Crystal & Symmetry & Method & Result \\
\hline
Cs$_{2}$MgSe$_{2}$ & Ibam & the study of doping limits (r²SCAN+rVV10, against HSE06's band edges) & VBM-referenced Fermi energy at the hole-doping limit -0.05 eV; n-type dopability limit below the conduction-band minimum (CBM) -0.06 eV; larger of the n-type and p-type doping limits -0.05 eV \\
In$_{8}$Ga$_{24}$BiP$_{31}$ & R3m & the study of doping limits (r²SCAN, against HSE06's band edges) & VBM-referenced Fermi energy at the hole-doping limit -0.36 eV; n-type dopability limit below the conduction-band minimum (CBM) 0.11 eV \\